DFT results

methylated amorphous SiO2 (a model of SiOCH), with 2.8 Si-CH3 and 1.4 OH per nm², methanesulfonic acid adsorbed, 1.45 nm² cell; r2SCAN+rVV10 (remark: one patch of a glass that a learned potential made; the slab may have a lower form); Δμ per cell on adsorption (positive for positive end outward): -0.46 e Å; shift in the adsorption energy due to zero-point vibrations: 0.05 eV; ΔS_ads (harmonic, 250 °C, 1 bar): -183 J/(mol K)